{"compound": "gas-phase EI fragmentation pathway Hf(OH)₄ + e⁻ → [Hf(OH)₃]⁺ + OH + 2e⁻", "method": "ωB97M-V//ωB97X-D3(BJ)", "remark": "not checked against measurements", "thermodynamic threshold energy at 0 K [eV]": 12.04}
{"compound": "Si(100)-(2×1), with one H on each dimer atom", "system": "reaction Si-H* + ZrCp(NMe2)3 → Si-Zr(C5H5)(NMe2)2* + HNMe2 (ligand exchange on a hydrogen-ended surface), 1.18 nm² cell", "method": "HSE06-D3(BJ)//r2SCAN+rVV10", "remark": "not checked against measurements", "ΔE_ads before reaction (negative if bound) [eV]": -0.81, "E(separated products) − E(separated reactants) [eV]": -0.57, "energy of reaction from isolated reactants to adsorbed products, before any product desorbs [eV]": -0.91, "desorption energy of the volatile product [eV]": 0.35}